Calculated properties

crystal	space group	case	method	formation energy per atom [eV/atom]
rhombohedral Ba2BiIrO6 (barium bismuth iridium oxide)	No. 148	-	r²SCAN	-1.9
trigonal TiTaAlC (titanium tantalum aluminum carbide)	No. 164	-	r²SCAN	-0.7
orthorhombic Ce3Zr5O16 (cerium zirconium oxide)	No. 21	-	r²SCAN	-3.7
monoclinic HfVO4 (hafnium vanadium oxide)	No. 12	-	HSE06	-3.1
inverse perovskite strontium lithium hydride	No. 221	-	r²SCAN	-0.6
tetragonal F1 La15 Ni20 O10 P20	No. 79	non-spin-polarized	r²SCAN	-1.7
rhombohedral intermetallic Li2AgGa2	No. 166	-	r²SCAN	-0.3
Ba3Bi2O8	R-3m	-	HSE06	-1.7